Computed values

## MoAlB MAB phase in Cmcm, neutral Al vacancy, 30-atom cell
GGA-PBEsol results
density of states within about 0.4 eV of the Fermi level: 0.245 states/eV per atom

## fcc gold, Co substitutional (Co_Au), 1 in 27
DFT-LDA results
density of states within about 0.4 eV of the Fermi level: 0.482 states/eV per atom
spin polarisation near the Fermi level: -28.25 %
net spin moment of the cell: 1.891 μB
largest spin moment on one atom: 1.640 μB

## ScAgGe in P31m, neutral Ag interstitial, 27-atom cell
rev-vdW-DF2 results
density of states within about 0.4 eV of the Fermi level: 0.373 states/eV per atom

## orthorhombic ordered WGe0.75Si1.25 in Amm2, neutral Si vacancy (V_Si) (next to 1 Ge, 4 Si and 5 W), 24-atom cell
GGA-PBEsol results
density of states within about 0.4 eV of the Fermi level: 0.330 states/eV per atom

## tetragonal YB2C2 in P4/mbm, neutral C vacancy (V_C), 40-atom cell
rev-vdW-DF2 results
density of states within about 0.4 eV of the Fermi level: 0.178 states/eV per atom

## C16 Al2Cu
optB88-vdW results
density of states within about 0.4 eV of the Fermi level: 0.350 states/eV per atom

## trigonal TaNb2CN2 in P3m1, Nb-site Bi (Bi_Nb) (next to 6 N), 25% Bi
GGA-PBE results
density of states within about 0.4 eV of the Fermi level: 0.494 states/eV per atom

## trigonal HfTaAlC in P-3m1, C-site N (N_C) (next to 6 Ta), 1 in 8
LAK results
density of states within about 0.4 eV of the Fermi level: 0.293 states/eV per atom

## beta-tantalum heminitride, neutral Ta self-interstitial (Ta_i), 27-atom cell
rSCAN results
density of states within about 0.4 eV of the Fermi level: 0.419 states/eV per atom

## SnGe3 in Cm, neutral Sn-on-Ge antisite (site 2 of 9), 24-atom cell
GGA-PBEsol results
density of states within about 0.4 eV of the Fermi level: 0.098 states/eV per atom

## PtNi3Ge2Si2 in P4mm, Al substituting for Si (10-fold site), under -1% of biaxial strain in the (001) plane, 25% Al
r²SCAN results
density of states within about 0.4 eV of the Fermi level: 0.246 states/eV per atom

## δ-Pd2Al3 in P-3m1, neutral Al-on-Pd antisite, 30-atom cell
GGA-PBEsol results
density of states within about 0.4 eV of the Fermi level: 0.214 states/eV per atom

## SnSi2Ge3 in P3m1, neutral Ge-on-Sn antisite, 24-atom cell
DFT-LDA results
density of states within about 0.4 eV of the Fermi level: 0.069 states/eV per atom

## hexagonal ordered NbS1.5Se0.5 in P-6m2, neutral Nb vacancy (V_Nb) (site 1 of 3), 36-atom cell
GFN1-xTB (tight binding) results
density of states within about 0.4 eV of the Fermi level: 1.005 states/eV per atom

## monoclinic W3MoS2Te6 in Pm, Te-site Cl (Cl_Te) (site 1 of 6), 16.7% Cl
rev-vdW-DF2 results
density of states within about 0.4 eV of the Fermi level: 0.284 states/eV per atom

## CoNi3Si8 in Pm-3m, Bi substituting for Si, 1 in 16
MS2 results
density of states within about 0.4 eV of the Fermi level: 0.264 states/eV per atom

## LiMgPdSn-type VFeCoSi, neutral Co-on-Fe antisite (Co_Fe), 32-atom cell
MS2 results
density of states within about 0.4 eV of the Fermi level: 0.317 states/eV per atom
spin polarisation near the Fermi level: 88.96 %
net spin moment of the cell: 16.95 μB
largest spin moment on one atom: 1.117 μB

## tetragonal TiNi (titanium nickelide) in P4/mmm
revTPSS results
density of states within about 0.4 eV of the Fermi level: 1.378 states/eV per atom
Drude plasma energy (mean over directions): 5.785 eV
Drude plasma energy (in the basal plane): 5.708 eV
Drude plasma energy (along c): 5.934 eV
resistivity times mean free path, ρλ (mean over directions): 5.364 10⁻¹⁶ Ω m²
resistivity times mean free path, ρλ (in the basal plane): 5.459 10⁻¹⁶ Ω m²

## β-pyrochlore CsOs2O6, neutral Os vacancy (V_Os), 36-atom cell
GGA-PBEsol results
remark: doubtful: the average over energy may be far from the value at the Fermi level itself, and can even change the other way
density of states within about 0.4 eV of the Fermi level: 0.492 states/eV per atom

## trigonal ZrPtSe4 in P-3m1, Pt-site In (In_Pt), 1 in 4
PBE+D3(BJ) results
density of states within about 0.4 eV of the Fermi level: 0.308 states/eV per atom

## monoclinic Ta2WCN2 in Pm
SCAN results
density of states within about 0.4 eV of the Fermi level: 0.090 states/eV per atom

## orthorhombic ordered Ta1.5Nb1.5Ga2 in Amm2, Ga-site Sn (Sn_Ga) (site 1 of 3), 25% Sn
GGA-PBE results
density of states within about 0.4 eV of the Fermi level: 0.402 states/eV per atom

## monoclinic PtPd2NiSi4 in Pm, neutral Pt vacancy (V_Pt) (site 1 of 2), 32-atom cell
r²SCAN results
density of states within about 0.4 eV of the Fermi level: 0.277 states/eV per atom

## orthorhombic Ti2PtNiSi2 in Pmn2_1, neutral Pt-on-Ti antisite (Pt_Ti) (11-fold site), 24-atom cell
r²SCAN results
density of states within about 0.4 eV of the Fermi level: 0.546 states/eV per atom

## orthorhombic PdSn4 in Ccce
BLYP results
density of states within about 0.4 eV of the Fermi level: 0.480 states/eV per atom

## TiMoS2Se2 in P3m1
rVV10 results
remark: doubtful
density of states within about 0.4 eV of the Fermi level: 0.281 states/eV per atom

## hexagonal PdNiSi in P-62m, Pd-site Pt (Pt_Pd), 11.1% Pt
GGA-PBEsol results
density of states within about 0.4 eV of the Fermi level: 0.234 states/eV per atom

## hexagonal ordered Hf0.5Zr0.5N in P-6m2, Zr-site Sc (Sc_Zr), 1 in 9
vdW-DF-C09 results
density of states within about 0.4 eV of the Fermi level: 0.252 states/eV per atom

## rhombohedral CoAgAl4 in R-3m, Co-site Ga (Ga_Co), 1 in 4
r²SCAN results
density of states within about 0.4 eV of the Fermi level: 0.424 states/eV per atom

## ZrCuSiAs in P4/nmm, neutral Cu vacancy, 32-atom cell
GGA-PBE results
density of states within about 0.4 eV of the Fermi level: 0.202 states/eV per atom

## cubic CaPt3O4 in Pm-3n, neutral Pt-on-Ca antisite (Pt_Ca), 32-atom cell
GGA-PBE results
density of states within about 0.4 eV of the Fermi level: 0.367 states/eV per atom

## Co4NiSi10 in P-1, neutral Si interstitial, 30-atom cell
r²SCAN results
density of states within about 0.4 eV of the Fermi level: 0.195 states/eV per atom